Calculated properties

Crystal, Space group, Case, Functional, Remark, Result
zinc-blende SiGe, F-43m, "B on Si's site next to a vacancy of Si, an ordered alloy", DFT-HSE06, B_Si–v_Si can rearrange into a lower defect, total magnetic moment in charge state 0 1 μB; total magnetic moment in charge state -1 2 μB
bixbyite In2O3, -, W–C defect pair (W_In–C_O), DFT-HSE06, C_O–W_In(+6) has rearranged away from the named sites; the host may rearrange around C_O–W_In(+6); C_O–W_In(+6) may not be converged; a level of C_O–W_In may be missing, total magnetic moment in charge state +6 1 μB
periclase (MgO), -, Sc–F defect pair (Sc_Mg–F_O), DFT-HSE06, another spin is within 0.1 eV, total magnetic moment in charge state 0 2 μB
cubic Y2O3, -, vacancy–Zr defect pair (V_O–Zr_Y), DFT-HSE06, -, total magnetic moment in charge state +3 0 μB; total magnetic moment in charge state +2 1 μB; total magnetic moment in charge state +1 0 μB; total magnetic moment in charge state 0 1 μB; total magnetic moment in charge state -2 1 μB
4H-SiC, P63mc, Si–Al defect pair (Si_C–Al_Si), DFT-HSE06, -, total magnetic moment in charge state +1 0 μB; total magnetic moment in charge state 0 1 μB; total magnetic moment in charge state -1 0 μB
β-Ga2O3, C2/m, Li on Ga's site next to Zr on Ga's site, DFT-HSE06, another spin is within 0.1 eV, total magnetic moment in charge state +2 3 μB
α-Al2O3, R-3c, vacancy of O next to a vacancy of O, DFT-HSE06, v_O–v_O(-4) may not be converged; the host may rearrange around v_O–v_O(-4), total magnetic moment in charge state -4 0 μB
wurtzite GaN, P63mc, B on Ga's site next to Be on Ga's site, DFT-HSE06, -, total magnetic moment in charge state 0 1 μB; total magnetic moment in charge state -1 0 μB
alpha-quartz SiO2, -, Sn–Ga defect pair (Sn_Si–Ga_Si), DFT-HSE06, -, total magnetic moment in charge state 0 1 μB; total magnetic moment in charge state -1 0 μB
monoclinic HfO2, P21/c, Si dopant on a Hf site, DFT-HSE06, -, total magnetic moment in charge state +1 1 μB; total magnetic moment in charge state 0 0 μB; total magnetic moment in charge state -1 1 μB
hexagonal GeO2, -, vacancy–P defect pair (V_O–P_Ge), DFT-HSE06, P_Ge–v_O(0) is lower with its parts further apart, total magnetic moment in charge state 0 1 μB
β-Si3N4, -, Hf–Ge defect pair (Hf_Si–Ge_Si), DFT-HSE06, -, total magnetic moment in charge state 0 0 μB; total magnetic moment in charge state -2 0 μB
c-Si, -, Zn–In defect pair (Zn_Si–In_Si), DFT-HSE06, -, total magnetic moment in charge state 0 1 μB; total magnetic moment in charge state -1 0 μB
tetragonal SnO, -, vacancy–F defect pair (V_Sn–F_O), DFT-HSE06, -, total magnetic moment in charge state -1 0 μB
HfZrO4, Pc, "vacancy–W defect pair (V_Hf–W_Hf), compositionally ordered alloy", DFT-HSE06, W_Hf–v_Hf(-4) may not be converged; W_Hf–v_Hf can rearrange into a lower defect; a level of W_Hf–v_Hf may be missing, total magnetic moment in charge state -4 2 μB
monoclinic ZrO2, P21/c, Si–Ca defect pair (Si_Zr–Ca_Zr), DFT-HSE06, -, total magnetic moment in charge state -2 0 μB
cubic GaP, -, vacancy–S defect pair (V_P–S_P), DFT-HSE06, S_P–v_P(-1) can rearrange into a lower defect; the host may rearrange around S_P–v_P(-1); S_P–v_P can rearrange into a lower defect, total magnetic moment in charge state -1 1 μB
wurtzite AlN, -, H–H defect pair (H_i–H_i), DFT-HSE06, -, total magnetic moment in charge state +2 0 μB; total magnetic moment in charge state 0 0 μB; total magnetic moment in charge state -2 0 μB
2H-WS2, P63/mmc, vacancy–Nb defect pair (V_S–Nb_W), DFT-HSE06, -, total magnetic moment in charge state -1 0 μB
diamond-cubic Ge, Fd-3m, O–Bi defect pair (O_i–Bi_Ge), DFT-HSE06, -, total magnetic moment in charge state +1 0 μB
zincite (ZnO), -, Ga–Al defect pair (Ga_Zn–Al_Zn), DFT-HSE06, -, total magnetic moment in charge state +2 0 μB
InGaZnO4, P2/m, "Mg on Zn's site next to W on In's site, an ordered alloy", DFT-HSE06, -, total magnetic moment in charge state +2 1 μB; total magnetic moment in charge state +1 2 μB
CuAu-I ordered InGaAs2, P-4m2, "As vacancy, compositionally ordered alloy", DFT-HSE06, -, total magnetic moment in charge state +1 0 μB
zincblende GaAs, -, Li–C defect pair (Li_i–C_As), DFT-HSE06, -, total magnetic moment in charge state 0 0 μB
zincblende ZnTe, -, H–Al defect pair (H_i–Al_Zn), DFT-HSE06, -, total magnetic moment in charge state +2 0 μB; total magnetic moment in charge state 0 0 μB
rutile (TiO2), -, Mg dopant on a Ti site, DFT-HSE06, sensitive to the host's soft mode, total magnetic moment in charge state 0 0 μB; total magnetic moment in charge state -2 0 μB
A-type La2O3, -, C dopant on a La site, DFT-HSE06, C_La(-5) may not be converged; C_La can rearrange into a lower defect; the host may rearrange around C_La(-5), total magnetic moment in charge state -5 0 μB
tetragonal SrTiO3, I4/mcm, Mg dopant on a Ti site, DFT-HSE06, "sensitive to the host's soft mode; the perfect host can distort, which the reference lacks", total magnetic moment in charge state -2 0 μB